Computed values

LAK on r2SCAN geometries gives an O atom (bonded to 2 In and 1 Ga; 3.00 Å from the defect) at an O vacancy holding one H (charge +1; as H on metal; the missing O was bonded to 3 In; nearest metals In at 2.0 Å, In at 2.1 Å, In at 2.4 Å, Ga at 3.1 Å and Zn at 3.3 Å) in amorphous 2:3:1 indium-gallium-zinc oxide (remark: such values missed their lab check; a learned potential made the glass) a quadrupole coupling C_Q of ¹⁷O of 5.94 MHz.
HSE06 on r2SCAN geometries gives an O atom (bonded to 1 In and 3 Zn at 1.91 to 2.35 Å) in non-crystalline In-Zn oxide of metal composition In:Zn = 1:2 (defect-free, quenched sample 4) (remark: such values missed their lab check; a learned potential made the glass) a quadrupole coupling C_Q of ¹⁷O of 5.07 MHz.
HSE06 on r2SCAN geometries predicts that an O atom (bonded to 4 In; 2.83 Å from the defect) at interstitial H (charge +1; as a hydroxyl; nearest metals Zn at 2.4 Å, In at 2.6 Å, In at 2.8 Å, In at 2.8 Å and In at 3.4 Å) in non-crystalline In-Zn oxide of metal composition In:Zn = 2:1 (remark: such values missed their lab check; a learned potential made the glass; includes a lasting rearrangement of the glass) has a quadrupole coupling C_Q of ¹⁷O of 2.29 MHz.
LAK on r2SCAN geometries gives an O atom (bonded to 3 In and 1 Zn; 3.13 Å from the defect) at interstitial H (charge +1; as a hydroxyl; nearest metals Ga at 2.3 Å, Zn at 2.5 Å, Ga at 2.7 Å, In at 2.7 Å and Ga at 3.0 Å) in amorphous 3:2:1 indium-gallium-zinc oxide (remark: such values missed their lab check; a learned potential made the glass) a quadrupole coupling C_Q of ¹⁷O of 2.12 MHz.